Y-Ni-In-Sn compound Y₂Ni₄InSn₃ (space group P4̄m2, #115) by r²SCAN => color coordinate L* 71, redness (a*) 3, CIELAB b* 5, C* (CIELAB color) 6